Computed values

gaseous ZrCl(OMe) (name: chloro(methoxo)zirconium) was studied in binary-encounter-Bethe (BEB) theory on G0W0 levels//ωB97X-D3(BJ) (remark: not checked against measurements; a ground state's spin is unsure), where its total ionization cross section at an incident electron energy of 8 eV equals 0.366 Å², its total ionization cross section at an incident electron energy of 10 eV equals 1.07 Å², its total ionization cross section at an incident electron energy of 12 eV equals 1.88 Å², its total ionization cross section at an incident electron energy of 15 eV equals 3.90 Å², its total ionization cross section at an incident electron energy of 20 eV equals 6.93 Å² and its total ionization cross section at an incident electron energy of 30 eV equals 10.8 Å².
the reaction SiH3N(CH3)2* → N(CH3)2* + SiH3* on Co/Si-terminated CoSi(100) precovered with 3.4 CO per nm² (periodic surface cell of 1.17 square nanometres) was studied in rev-vdW-DF2 (remark: this method missed its lab check on clean surfaces' barriers; only an estimate, as no saddle converged), where its ETS relative to the gas-phase reactant equals -1.03 eV.
Within r2SCAN ΔSCF on r2SCAN+rVV10 geometries, an O atom (bonded to C and Ti, and to Al of the surface; O-C 1.44 Å, O-Ti 1.99 Å, O-surface Al 1.89 Å) of intact adsorbed Ti(OiPr)4 on a-Al2O3 with OH coverage of 7.2 nm⁻² (at a coverage of 0.45/nm²) (remark: its lab check passed, but had no case like this; one small patch, and a learned potential made the glass; the surface is metastable, as it has a lower form; a bond of the surface opens) is found to have an O 1s core-level binding energy (CLBE, from the surface's pre-adsorption vacuum level, aligned to one measured peak) of 536.79 eV, a binding energy offset of the oxygen 1s photoemission peak from the substrate's own peak of 0.76 eV, an initial-state term of ΔEB(O 1s) relative to the substrate line of 0.97 eV and a final-state component of the O 1s CLS (referenced to the substrate line) of -0.21 eV.
Within HSE06 on r2SCAN+rVV10 geometries, a free-standing (0001) film of 4 cation layers cut from hexagonal (P-3m1) La2O3 (indexed on a 3.9 × 3.9 × 6.1 Å cell, 2×2 cell, with 1 × (O replaced by 2 F) on each face per 53 Å² cell) (remark: this method missed its lab check; it may have no barrier to the lower form; only metastable; the k-mesh can miss a band edge) is found to have an ionisation energy from the bulk band edge (face with the higher vacuum level) of 6.39 eV and an ionisation energy from the bulk band edge (face with the lower vacuum level) of 6.32 eV.
CH2C(CH2)NH2 on the Al/Cu-terminated η2-CuAl(001) surface, with a the longest and b the shortest cell axis was studied in rev-vdW-DF2, where its sum of net atomic Bader charges over the adsorbate equals -0.76 e, its ΔWF on adsorption, 1.23 nm² per adsorbate equals -0.51 eV and its harmonic ν_max of the adsorbate equals 3533 cm-1.
A phosphorus-on-aluminum substitution (P_Al) in luzonite Ga3AlAs4 (ordered alloy) was studied in r²SCAN, where its distance between P and its nearest neighbor As in the 0 charge state equals 2.36 Å, its displacement of P from the lattice site in charge state 0 equals 1.29 Å, its distance between P and its nearest neighbor As in the -1 charge state equals 2.38 Å and its displacement of P from the lattice site in charge state -1 equals 1.10 Å.
Within HSE06 (partly with r2SCAN force constants) + T-matrix and Boltzmann transport, an interstitial iron atom (Fe_i) in monoclinic ZrO2 (q = +3, S = 3/2, n_def = 1×10²⁰ cm⁻³, without phonon–carrier scattering, orientational average) (remark: the same calculation in r2SCAN missed its lab check on dopants that give free carriers; the defect's scattering is probably a little low; leaves out scattering by the defect's spin or reorientation; the host's anharmonic force constants fit less well than usual) is found to have a relative decrease in lattice thermal conductivity κL at 300 K of 18 % and a Δ(1/κ) at 300 K of 20 m K/kW.
Within HSE06, Mn on Zn's site in wurtzite ZnO (space group P63mc) (charge 0, spin 5/2, about C3v symmetry, nucleus: Mn with 4 O at 2.03 to 2.04 Å, part of the defect and with the most spin) is found to have a net spin within the atom's Voronoi cell of 4.629 electrons, a s-projected spin magnetization within the atom's PAW sphere of 0.023 electrons, a local p-channel spin population (PAW-sphere projection) of 0.051 electrons and a d-orbital spin population in the atom's PAW sphere of 4.429 electrons.